Simulation summary

SevenNet-0 (machine-learned potential) run on Y2Ir4RhB4 [Fmmm] finished: isotropic shear modulus μ (Hill approximation) = 54.05 GPa, VRH Young's modulus = 149.2 GPa, Poisson's ratio (Voigt–Reuss–Hill average) = 0.381
EAM (force field) run on Pt2Ag3 [P42/m] finished: isotropic shear modulus μ (Hill approximation) = 41.99 GPa, VRH Young's modulus = 114.0 GPa, elastic stiffness constant C11 = 159.4 GPa, elastic stiffness constant C12 = 97.78 GPa, elastic stiffness constant C13 = 130.2 GPa, elastic stiffness constant C33 = 209.4 GPa
SevenNet-0 (machine-learned potential) run on VMo4 [No. 166] finished: isotropic shear modulus μ (Hill approximation) = 16.59 GPa, VRH Young's modulus = 48.69 GPa, elastic stiffness constant C11 = 283.4 GPa, elastic stiffness constant C12 = 240.3 GPa, elastic stiffness constant C13 = 229.8 GPa, elastic stiffness constant C33 = 276.6 GPa
PET-MAD-S 1.6+D3(BJ) (machine-learned potential) run on Ga3AlSe4 [No. 156] finished: isotropic shear modulus μ (Hill approximation) = 19.37 GPa, VRH Young's modulus = 48.41 GPa, elastic stiffness constant C11 = 99.63 GPa, elastic stiffness constant C12 = 27.14 GPa, elastic stiffness constant C13 = 10.09 GPa, elastic stiffness constant C33 = 36.38 GPa
PET-OMat-S (machine-learned potential) run on CoRhNi6Cu6 [No. 6] finished: isotropic shear modulus μ (Hill approximation) = 73.47 GPa, VRH Young's modulus = 192.1 GPa, highest Γ-point phonon frequency of the simulation cell = 287.3 cm⁻¹, enthalpy of mixing ΔH_mix from the R3m end members CoNi3Cu3 and RhNi3Cu3 = -5.229 meV per atom, Poisson's ratio (Voigt–Reuss–Hill average) = 0.307, polycrystalline longitudinal sound velocity = 5.336 km/s
MACE-MPA-0 (machine-learned potential) run on Fe5WSi4 [No. 123] finished: isotropic shear modulus μ (Hill approximation) = 129.5 GPa, VRH Young's modulus = 333.8 GPa, elastic stiffness constant C11 = 440.0 GPa, elastic stiffness constant C12 = 163.1 GPa, elastic stiffness constant C13 = 191.9 GPa, elastic stiffness constant C33 = 395.6 GPa
DFT-PBEsol run on TaRuFeAl [No. 216] finished: isotropic shear modulus μ (Hill approximation) = 138.5 GPa, VRH Young's modulus = 350.1 GPa, elastic stiffness constant C11 = 435.9 GPa, elastic stiffness constant C12 = 153.5 GPa, elastic stiffness constant C44 = 136.7 GPa
DFT-PBEsol run on Ca4ZnO5 [No. 79] finished: isotropic shear modulus μ (Hill approximation) = 66.73 GPa, VRH Young's modulus = 167.7 GPa, elastic stiffness constant C11 = 211.9 GPa, elastic stiffness constant C12 = 92.14 GPa, elastic stiffness constant C13 = 62.57 GPa